{"formula": "Pb4S2SeTe", "sg": "I-42m", "xc": "HSEsol", "calculated band gap [eV]": 0.6}
{"formula": "TiCu6Al5", "sg": "Cmmm, No. 65", "xc": "DFT-PBEsol", "calculated band gap [eV]": 0.0}
{"formula": "MnP-type WP", "sg": "Pnma, No. 62", "case": "under uniaxial strain of +0.75% in the [010] direction", "experiment": "unstrained WP (B31, Pnma): band gap 0 eV (a metal, no gap)", "xc": "DFT-PBEsol", "calculated band gap [eV]": 0.0}
{"formula": "Na2PtO3", "sg": "C2/m, No. 12", "xc": "QSGW", "calculated band gap [eV]": 4.2}
{"formula": "Ti3Ru3IrPt2Sn3", "sg": "Imm2, No. 44", "case": "under uniaxial strain of +1.5% in the [100] direction", "xc": "DFT-HSE06", "calculated band gap [eV]": 0.0}
{"formula": "LaGaO3", "sg": "Imma", "experiment": "LaGaO3 (orthorhombic perovskite, Pnma): band gap 4.4 eV", "xc": "DFT-HSE06", "calculated band gap [eV]": 5.2}
{"formula": "ZnNiO2", "sg": "Pmmm", "xc": "DFT-HSE06", "calculated band gap [eV]": 3.3}
{"formula": "MoInO4", "sg": "Cmmm", "xc": "WC", "remark": "doubtful: the gap is so narrow that the bands may be crossed or inverted", "calculated band gap [eV]": 0.1}
{"formula": "TiNbAl6", "sg": "Cmmm, No. 65", "xc": "DFT-HSE06", "calculated band gap [eV]": 0.0}
{"formula": "MgSnP2O8", "sg": "C2/m, No. 12", "case": "ε_biax = +0.5% in the (010) plane", "xc": "DFT-HSE06", "calculated band gap [eV]": 4.9}
{"formula": "Ir5Ag", "sg": "P4/mmm, No. 123", "xc": "WC", "calculated band gap [eV]": 0.0}
{"formula": "SrMgAl3", "sg": "I-4m2, No. 119", "xc": "DFT-HSE06", "calculated band gap [eV]": 0.0}